crystal; space group; case; method; remark; result
amorphous HfAl2O5; -; reaction Al-O + H2 → Al-H + H-O of one molecule with one Al-O bond, at one 1.66 Å bond picked for a low transition state, with the attacked Al bonded to 4 O, and the leaving O to 2 Al at an angle of 139° to the bond; PBE0-D3(BJ) on r2SCAN+rVV10 geometries; "a learned potential made the glass; the attacked bond doesn't fully break"; "calculated Eg(Γ) at the transition state 5.55 eV; calculated Γ-point band gap of the product supercell 5.81 eV"
zinc-blende BN; -; Cl_N center, neutral, 1e20 defects/cm³; HSE06 (partly with r2SCAN force constants) + T-matrix and Boltzmann transport; "the same calculation in r2SCAN missed its lab check; from a small supercell, whose images affect the defect strongly"; "mean phonon relaxation rate due to defect scattering at 3 THz 0.23 ns⁻¹; mean phonon relaxation rate due to defect scattering at 4 THz 0.80 ns⁻¹; mean phonon relaxation rate due to defect scattering at 6 THz 5.1 ns⁻¹; mean phonon relaxation rate due to defect scattering at 8 THz 25 ns⁻¹; mean phonon relaxation rate due to defect scattering at 12 THz 310 ns⁻¹; mean phonon relaxation rate due to defect scattering at 16 THz 200 ns⁻¹"
a-GaZnO (Ga:Zn = 1:1); -; "Ga atom (with a share of the trapped electrons; neighbours O at 1.85, 1.87 and 1.89 Å; nearest metal Ga at 2.46 Å; 1.64 Å from the defect) at an O vacancy with one H 2.2 Å away (charge -1; as H on metal; the missing O was bonded to 2 Ga and 2 Zn; the metals nearest to the vacant site are Ga at 1.4 Å, Ga at 1.6 Å, Zn at 2.1 Å, Zn at 2.6 Å and Zn at 2.7 Å)"; r2SCAN ΔSCF; "not checked against measurements; a learned potential made the glass; metals trap two of the electrons; without the cell's charged background, about 0.2 eV higher per unit of positive charge"; ΔBE(Ga 2p) relative to the Ga mean in the defect-free film -0.71 eV
NbC; Fm-3m; F trapped at a vacancy of C, F next to 6 Nb and 12 C; r2SCAN meta-GGA; -; "F vibrational energy ħω (lowest of three modes, frozen host lattice) 26 meV; intermediate ħω of the three localized F modes in a rigid host lattice 26 meV; highest vibrational mode energy ħω of F (host atoms fixed) 26 meV"